* beta1-K2ThF6, neutral K vacancy defect, 27-atom supercell: DFT-PBEsol total spin moment per cell 1 μB, highest spin moment of any atom 0.122 μB
* SrNiTeO6 [P312], neutral H interstitial, 27-atom cell: DFT-PBEsol total spin moment per cell 1 μB, highest spin moment of any atom 0.698 μB
* NaAlSe<sub>2</sub> [No. 122], Br<sub>Se</sub>, substituted fraction x = 1/16: DFT-r2SCAN total spin moment per cell 1 μB, highest spin moment of any atom 0.152 μB
* In2SeS [P-6m2], P substituting for Se, 12.5% P: PBEsol+D3(BJ) (remark: doubtful) total spin moment per cell 0.405 μB, highest spin moment of any atom 0.110 μB